1. NiAs-type MgTe in P6<sub>3</sub>/mmc, No. 194, ε<sub>biax</sub> = +1.5% in the (0001) plane: PBEsol calculated minimum direct band gap 1.595 eV; vs measured: unstrained MgTe (zincblende, F-43m): band gap 3.4 eV (direct, low temperature)